* rhombohedral BaSn(BO<sub>3</sub>)<sub>2</sub> (R-3, rhombohedral): r2SCANh calculated least direct gap 5.85 eV, density 4.84 g/cm³, energy above competing phases -17 meV/atom
* rhombohedral Sr<sub>2</sub>GaSbO<sub>6</sub> (R-3, rhombohedral): DFT-HSE06 volume 12 Å³ per atom
* Be2TeSe (I-42d): r2SCAN+rVV10 volume 20 Å³ per atom
* (201) tetragonal yttrium tetraboride surface (P4/mbm, tetragonal): DFT-r2SCAN work function 3.6 eV [measured: YB4 (phase not stated): work function 3.2 eV (1530 to 1890 K, Richardson value, powder cathode on Ta after conditioning, thermionic emission)]